Simulation summary

Q: What does HSE06 give for a substitutional sodium dopant in cubic diamond (C) (charge 0, spin 3/2, about Td symmetry, nucleus: C with 4 C at 1.52 to 1.54 Å, 3.67 Å from the atom with the most spin, mean of 12 alike)?
A: The isotropic ¹³C hyperfine coupling constant is 2.32 MHz, the b(¹³C) (where A∥ = a + 2b) is 0.50 MHz, the spin density integrated over the atom's Voronoi cell is 0.009 electrons, the local s-channel spin population (PAW-sphere projection) is 0.001 electrons and the N_p↑ − N_p↓ in the atom's PAW sphere is 0.006 electrons.

Task: estimate the r2SCAN on HSE06 geometries result for the complex formed by a carbon atom occupying an aluminum lattice site and a zirconium atom occupying an aluminum lattice site in α-Al2O3 (R-3c) (charge +1, spin 1/2, about C3 symmetry, nucleus: C with 3 O at 1.39 Å, part of the defect and with the most spin) (remark: this charge is never the stable one; in a test radical the isotropic part was over 25% off the all-electron value).
Answer: isotropic ¹³C hyperfine coupling constant 550 MHz and b(¹³C) (where A∥ = a + 2b) 78.7 MHz